Calculations on GaAlSeS (P3m1) (-3% biaxial strain in the (0001) plane, other dimensions held) with LDA yield a strain energy per atom of 18.08 meV atom⁻¹ and an avg. in-plane stress (+ = tension) of -4.595 GPa.